Calculated properties

| Crystal | Symmetry | Case | Method | Remark | Result |
|---|---|---|---|---|---|
| Al6 La2 Zn3 | P-62m | (10-10) surface plane, 20.1 Å film | mBEEF | - | work function 3.77 eV |
| ordered MoS0.5Te1.5 | P-6m2 | Mo_Te[0] defect (site 1 of 3), 48-atom cell | GAM | doubtful: the moment doesn't fit the electron count, so bands are partly filled on this k-mesh | cell spin magnetic moment 1.802 μ_B; largest single-site spin moment (m_max) 1.160 μ_B |
| In1 Mg1 Pt1 | - | (110)-cut slab, about 11 Å thick | WC | - | work function 4.09 eV |
| Nb3WC4 | R-3m | (11-20) surface, 6.3 Å film | GGA-PBEsol | - | theoretical band gap Eg 0.00 eV |
| HfTiSi4 | Pmma | (100) surface, 9.0 Å film | GGA-PBEsol | - | D(E) averaged from about 0.2 eV below to about 0.2 eV above EF 0.363 states/eV per atom |
| As1 Cr3 N1 | I4/mcm | (100) surface plane, 10.5 Å film | r²SCAN+rVV10 | doubtful: the cells may be in different spin or electronic states, so their differences needn't come from the stated change | work function 3.24 eV |
| Ba1 La5 Sb6 | C2/m | K_La defect (site 3 of 3), 1 in 15 | SG4 | - | D(E) averaged from about 0.4 eV below to about 0.4 eV above EF 0.628 states/eV per atom |
| pyrochlore Y2V2O7 | - | Ge_V defect, 1 in 8 | HSE | doubtful: it includes the strain energy of another functional's geometry | substitution energy E_sub 2.52 eV |
| ZrRu2Si2 | I4/mmm | (100) surface, 6.1 Å film | MACE-MPA-0 (machine-learned potential) | - | surface formation energy 2.08 J m-2 |
| Al1 Ba1 Cu1 Si2 | I-4m2 | Sn_Si defect, 1 in 10 | r²SCAN | - | cell parameter a 4.418 Å; c 10.43 Å; average bond length at the dopant site (5 nearest neighbors) 2.774 Å; volumetric strain based on volume per atom 2.656 % |
| Ag7 Au3 Zn1 | P3 | Au_i[0] defect, 33-atom cell | HSEsol | doubtful | D(E) averaged from about 0.4 eV below to about 0.4 eV above EF 0.211 states/eV per atom |
| Al1 Mo3 Nb1 W1 | Cm | - | HSE | - | theoretical band gap Eg 0.00 eV |
| ordered CaZn2Ge0.5Si1.5 | C222 | Ga_Si defect (5-fold site), 1 in 9 | r²SCAN | - | substitution energy E_sub -0.03 eV |
| In5N3P2 | R3m | - | GGA-PBEsol | - | formation energy from the elements 0.08 eV per atom |
| Ca1 N6 Sc2 Zr3 | P-1 | - | r²SCAN | - | D(E) averaged from about 0.4 eV below to about 0.4 eV above EF 0.200 states/eV per atom |
| ordered Cu2Te0.5Se2.5 | Pmmn | P_Se defect (next to 4 Cu), 1 in 20 | WC | - | D(E) averaged from about 0.4 eV below to about 0.4 eV above EF 0.562 states/eV per atom |
| Sn1 V7 | I4/mmm | (100) surface plane, 10.6 Å film | GGA-PBEsol | - | surface formation energy 2.42 J m-2 |
| Co1 Nb1 P1 | P-62m | - | r²SCAN | - | mean atomic volume 12.7 Å³/atom |
| LiInS2 | Pna21 | (100) surface, 13.8 Å film | optB88-vdW | doubtful: it includes the strain energy of another functional's geometry | surface formation energy 0.66 J m-2 |
| Ba1 Cu2 Mg1 | P63/mmc | Ag_Cu defect, 1 in 16 | optB86b-vdW | - | D(E) averaged from about 0.4 eV below to about 0.4 eV above EF 0.525 states/eV per atom |
| Al4 Mo1 Ti1 | Imma | (110) surface plane, 8.2 Å film | LDA | - | theoretical band gap Eg 0.00 eV |
| Ba2 In1 P1 Pb1 | P21/m | - | r²SCAN | - | formation energy from the elements -0.90 eV per atom |
| Fr3Cu3Sb2 | R-3m | - | r²SCAN+SOC | - | theoretical band gap Eg 1.44 eV |
| Ga8Al3 | C2/m | - | HSE | - | D(E) averaged from about 0.4 eV below to about 0.4 eV above EF 0.358 states/eV per atom |
| CeIr2Sn2 | P4/nmm | (100) surface, 4.4 Å film | HISS | - | D(E) averaged from about 0.2 eV below to about 0.2 eV above EF 0.461 states/eV per atom; degree of spin polarisation around EF 5.69 %; largest single-site spin moment (m_max) 0.978 μ_B |
| ordered Cd0.25Hg0.375Zn0.375Te | P-4 | Al_Zn defect (site 2 of 2), 1 in 6 | r²SCAN | doubtful | substitution energy E_sub 0.50 eV |
| H2 Li1 N1 | - | Ni_Li defect in a sheet, 8.33% Ni | GGA-PBEsol | - | cell spin magnetic moment 1 μ_B; largest single-site spin moment (m_max) 0.743 μ_B |
| Al6 Cu1 Ni4 Pt1 | P4mm | V_Ni[0] defect (site 3 of 4), 24-atom cell, from the pure elements | AM05 | doubtful: it includes the strain energy of another functional's geometry | formation energy 1.28 eV |
| O4 Ru1 Y1 | P21/c | (001) surface plane, 3.6 Å film | HISS+SOC | - | theoretical band gap Eg 0.00 eV |
| ordered GaP0.5Sb0.5 | P3m1 | (11-20) surface plane, 8.1 Å film | LDA | - | electron affinity (EA) 4.05 eV |
| Au1 Si2 Sr1 Zn1 | I-4m2 | (100) surface plane, 8.5 Å film | r²SCAN | - | surface formation energy 0.96 J m-2 |
| Si8 Ti1 V2 W1 | P2 | v_Si[0] defect (site 1 of 8), 36-atom cell | GGA-PBEsol | - | D(E) averaged from about 0.4 eV below to about 0.4 eV above EF 0.439 states/eV per atom |